PET-OMAD-S (machine-learned potential) predicts that the (100) surface of Cd4SSe2Te (I-42m) (6.1 Å film) has a specific surface energy of 0.31 J m-2.